Calculated properties

crystal & symmetry & case & functional & remark & result \\
\hline
m-zirconia & - & nearest-neighbor N_O–Ti_Zr pair, charge 0, spin 1/2, on the O site with 3 Zr at a mean 2.09 Å, about C1 symmetry, nucleus: Zr with 6 O at 2.05 to 2.25 Å and 1 N at 2.18 Å, 2.18 Å from the atom with the most spin & HSE06 & not checked against measurements; this charge is never the stable one & quadrupole coupling eQVzz/h of ⁹¹Zr -26.6 MHz; field-gradient asymmetry η 0.36 \\
ordered Hf0.5Zr0.5O2 & Pc, #7 & nearest-neighbor Al_Hf–W_Hf pair, polar orthorhombic phase, Hf and Zr in alternate (001) planes, charge 0, spin 1/2, about C1 symmetry, nucleus: Zr with 7 O at 2.01 to 2.35 Å, 3.46 Å from the atom with the most spin & r2SCAN on HSE06 geometries & not checked against measurements & quadrupole coupling eQVzz/h of ⁹¹Zr -28.1 MHz \\